Calculated properties

Within SevenNet-0+D3(BJ) (machine-learned potential), a P dopant on an O site in BaIn2O4 in I4_1/amd, tetragonal (1 of 16 replaced) is found to have a substitutional energy of 3.71 eV.
A C dopant on an O site in SrCu7O12 in Im-3, cubic (1 of 24 replaced) was studied in LDA (remark: doubtful: it includes the strain energy of another functional's geometry), where its substitutional energy equals 3.40 eV.
Within r²SCAN, a S dopant on an O site (5-fold site) in CsIO3 in Pmn2_1, orthorhombic (1 of 18 replaced) is found to have a substitutional energy of 2.11 eV.
A Te dopant on a S site (next to 1 Ag, 2 Cr and 1 Ti) in AgCrTiS4 in I2_12_12_1, orthorhombic (1 of 16 replaced) was studied in PBEsol, where its substitutional energy equals 1.08 eV.
Ge substituting for Al (site 1 of 2) in Ga3Al2BAs6 in P1 (1 in 4) was studied in r²SCAN, where its substitutional energy equals 1.89 eV.
A Ga dopant on a Ge site (next to 6 Hf and 3 Pd) in HfPdGe in P31m, trigonal (1 of 9 replaced) was studied in PET-OMAD-S (machine-learned potential), where its substitutional energy equals 0.48 eV.
Within MS2, Sr substituting for Ba in Ba2Mg17 in R-3m (1 in 4) (remark: doubtful: it includes the strain energy of another functional's geometry) is found to have a substitutional energy of 0.24 eV.
A Cl dopant on a Se site in Hg4S2SeTe in Pmm2, orthorhombic (1 of 4 replaced) was studied in N12 (remark: doubtful: it includes the strain energy of another functional's geometry), where its substitutional energy equals -0.28 eV.